Calculated properties

compound	symmetry	case	method	static dielectric constant
BaSrTi2N4	I-4	-	DFT-PBEsol	19.5
SrCaS2O8	R-3	-	DFT-r2SCAN	9.0
Ag4Zn2Si2Se3S5	P1	+1.5% uniaxial strain along [100]	DFT-r2SCAN	9.1
ordered AlAs0.4P0.6	R3m	+0.75% biaxial strain in the (0001) plane	DFT-r2SCAN	9.9